Calculated properties

At the HSE06 on r2SCAN geometries level, an H atom (neighbours Zn at 1.64 Å (which has 3 O), In at 2.08 Å (6 O); nearest O at 2.41 and 2.65 Å) at an O vacancy holding one H (charge -1; as H on metal; the missing O was bonded to 2 In, 1 Ga and 1 Zn; nearest metals In at 1.6 Å, In at 2.0 Å, Zn at 2.2 Å, Ga at 3.3 Å and Ga at 3.4 Å) in amorphous InGaZnO₄ (a-InGaZnO₄) (remark: such values missed their lab check, which had only other elements; a learned potential made the glass; metals trap two of the electrons, and in HSE06 such forms are almost never as stable as charge +1) shows a ²H QCC (C_Q) of 0.073 MHz and a ηQ of 0.06.